Simulation summary

monoclinic HfO2 (P21/c), complex formed by a Zr dopant on a Hf site and a Sc dopant on a Hf site (Zr_Hf–Sc_Hf), charge +1, spin 1, about C1 symmetry, nucleus: Sc with 7 O at 2.11 to 2.21 Å, part of the defect, 2.16 Å from the atom with the most spin
functional: DFT-HSE06
remark: transition-metal guests' couplings missed their lab check
⁴⁵Sc isotropic hfc constant: -11.9 MHz
b(⁴⁵Sc) (where A_∥ = a + 2b): 0.49 MHz

cleavage of the W–O bond by H3PO4 in water for the WO2(OH)-OWO2OH cluster model of WO3, 4 additional explicit water molecules, 1 M etchant, pathway in which the metal first binds the incoming group
functional: ωB97M-V/SMD//B3LYP-D4
remark: this method missed its lab check; includes the metal's uptake of water; the metal may hold too few waters; forms with a further bridge, which can be much lower, were left out
electronic energy of the reactant complex relative to the isolated reactants: -134.6 kJ/mol
electronic energy of INT1 (scissile bond intact, new group other than water bound to the metal) relative to the isolated reactants: -103.2 kJ/mol
electronic energy of the hydrogen-transfer transition state (TS2) referenced to the infinitely separated reactants: -79.4 kJ/mol
ΔE_el of INT2 vs. separated reactants (scissile bond intact, new non-aqua ligand on the metal): -131.7 kJ/mol
electronic energy of TS3 (H transfer) relative to the separated reactants: -84.0 kJ/mol
relative electronic energy of the third intermediate, uncleaved bond and a newly bound group other than H2O on the metal, referenced to the infinitely separated reactants: -136.7 kJ/mol

reaction Al(N(CH3)2)(Cp)* → Al(Cp)* + N(CH3)2* on Al-terminated NiAl(100)
functional: RPBE//rev-vdW-DF2
remark: this method puts whole depositions too far uphill; an adsorbate's ring lies on the surface, and has nearly left its metal
reaction energy with each species adsorbed separately: -0.01 eV

alpha-Ga2O3 (R-3c), Ir on Ga's site
functional: DD-RSH-CAM
remark: a charge may not be stable; the carriers may be the host's own
highest thermodynamically stable charge state: 4 e

vacant O site near the interface of orthorhombic-phase HfO2(100) on amorphous SiO2, 0.4 Å inside o-HfO2 from interface #2, site with 2 Hf neighbours
functional: DFT-HSE06
remark: one site in one model; a metastable level; this method missed its lab check; includes rebonding
unrelaxed +2 → +1 transition level above the valence band of orthorhombic HfO2: 5.86 eV
ionic relaxation energy in charge state +1 after a vertical transition from charge state +2: 1.16 eV
unrelaxed +1 → +2 transition level above the valence band of orthorhombic HfO2: 2.51 eV
ionic relaxation energy in charge state +2 after a vertical transition from charge state +1: 2.19 eV
total mass-weighted displacement, +2/+1: 15.2 amu^½ Å

chlorinated α-Al2O3(0001), with 5.1 terminal Cl and 5.1 bridging OH per nm², O atom (in C9H21O3Ti; bonded to C and Ti) of the adsorbed product of the step O-H* + Ti(OiPr)4 → O-Ti(OiPr)3* + iPrOH, coverage 0.73 per nm²
functional: HSE06 ΔSCF on r2SCAN+rVV10 geometries
remark: not checked against measurements; the product may have lower forms
core-level O 1s binding-energy shift relative to O bonded to C and Ti in gaseous Ti(OiPr)4: 2.18 eV

manganese grain-boundary diffusion along the CSL Σ5 (310)[001] symmetric tilt boundary in face-centred cubic rhodium
functional: DFT-r2SCAN
remark: this method missed its lab check
E_a along [001], with any defect formation energy included: 1.39 eV
E_a along [1-30], with any defect formation energy included: 1.41 eV
activation energy difference relative to bulk diffusion, along the easiest direction: -2.23 eV
activation energy in the easiest direction minus the bulk value, plus the segregation energy: -2.38 eV

isolated Y atom dissolved in a-SiOₓ of composition x = 1.5, +2 charge state, Fermi level at the middle of the gap, averaged over supercells using the most stable site in each
functional: PBEsol on r2SCAN geometries
remark: not checked against measurements; the glass is a bond-switching model; the glass settled further in some cells; charge or spin leaves the guest in some cells
E_sol (ref. bulk Y): 1.43 eV
solution energy relative to an isolated Y atom: -3.18 eV